Simulation summary

Compound & Symmetry & System & Method & Remark & Result \\
\hline
Cr2Pd3Pt5 & Pm & no spin & OFR2 & - & D(E) averaged from about 0.2 eV below to about 0.2 eV above EF 1.165 states/eV per atom; total energy with respect to the ferromagnetically initialized calculation 372.4 meV per Cr atom \\
CFC-13 & Cmc21 & at 3 GPa & MACE-MPA-0+D3(BJ) (machine-learned potential) & - & average volume per atom 13.8 Å3/atom \\
Li2PdBr6 & R-3 & - & rev-vdW-DF2 & - & electron effective mass m* 1.27 mₑ \\
K4AuI2Cl & P2/m & - & WC & doubtful: it includes the strain energy of another functional's geometry & energy per atom referenced to the P-1 atomic arrangement -7.040 meV atom⁻¹ \\
thortveitite-type scandium disilicate & - & - & r²SCAN & - & hole effective mass (harmonic mean over directions) 3.064 mₑ \\
MnCd2 & P4/mmm & - & r²SCAN & not the ground state & elastic tensor component C12 7.65 GPa; elastic tensor component C13 37.13 GPa; elastic tensor component C33 132.3 GPa; elastic tensor component C44 39.00 GPa; maximum site-projected spin moment 3.885 μB; ν (Hill average) 0.285 \\
Y4Ag3Zn & P4/mmm & +2% biaxial strain in the (001) plane, other dimensions held & PET-MAD-S 1.6 (machine-learned potential) & - & E(ε) − E(0) 8.359 meV atom⁻¹; direction-averaged in-plane stress σip (positive for tension) 2.716 GPa \\
Hf4Fe3Ir & P4/mmm & - & r²SCAN & - & net spin moment 0.15 μB per atom \\